{"formula": "S₂Ta", "case": "2D sheet, two layers, turned 180°, S over Ta", "xc": "PBE+rVV10L", "density of states N(E) averaged over approximately EF ± 0.2 eV [states/eV per atom]": 0.743}
{"formula": "Se₂Ti", "case": "2D sheet", "xc": "r2SCAN", "density of states N(E) averaged over approximately EF ± 0.2 eV [states/eV per atom]": 0.273}
{"formula": "NbS₂", "case": "2D sheet, two layers, turned 180°, S over a hollow", "xc": "LDA", "density of states N(E) averaged over approximately EF ± 0.2 eV [states/eV per atom]": 0.823}
{"formula": "IrO₂", "case": "2D sheet, two layers, turned 180°, O over O", "xc": "LDA", "density of states N(E) averaged over approximately EF ± 0.2 eV [states/eV per atom]": 0.746, "interlayer binding energy of the bilayer [J m-2]": 0.290}